DFT results

## Ag2Ir2O7 (space group Fd-3m)
r2SCAN results
μ_Ag: 0.03 Bohr magnetons
μ_Ir: 0.13 Bohr magnetons